At the LAK + Boltzmann transport with a constant mean free path level, Lu5Ir3 [P63/mcm] (r2SCAN structure) (remark: not checked against measurements) shows a transverse orbital magnetoresistance Δρ/ρ at Bλ = 100 T nm (averaged over three axes) of 3.6 %, a transverse orbital magnetoresistance Δρ/ρ at Bλ = 1000 T nm (averaged over three axes) of 75 %, a relative resistivity change from orbital motion in a longitudinal magnetic field, averaged over three axes at Bℓ = 100 T nm of 1.9 % and a relative resistivity change from orbital motion in a longitudinal magnetic field, averaged over three axes at Bℓ = 1000 T nm of 25 %.